Calculated properties

TASK on r2SCAN geometries run on 3C-SiC:Tl (F-43m, [Tl] = 1.5×10²¹ cm⁻³, 3.12% of C sites), periodic charge-neutral doping, pristine r2SCAN lattice constants, SOC not included (remark: not checked against measurements) finished: calculated Tl p in-gap level position (majority spin, mean) relative to the valence band maximum = 1.70 eV, calculated onset of the majority-spin Tl p-derived gap state above the VBM = 1.31 eV, calculated highest energy of the majority-spin Tl p-like gap state above the top of the valence band = 2.01 eV, majority-spin Tl p gap-state occupancy = 100 %, Tl projection of the majority-spin Tl p-like in-gap band = 31 %